DFT results

r2SCAN+rVV10 predicts that the reaction Hf(NMe2)4 → C8H23HfN4* + H* (by C-H scission; Hf(NMe2)4 = tetrakis(dimethylamido)hafnium) at a full inhibitor layer of methanethiol (bound by MeSH → CH3S* + ½ H2; 8.1 per nm²) on pristine W(110) (1.48 nm² periodic slab model) has a Bader charge on the reacting W atom in the transition state of 0.25 e, a Bader charge on the reacting C atom in the transition state of 0.46 e and a Bader charge on the reacting H atom in the transition state of -0.29 e.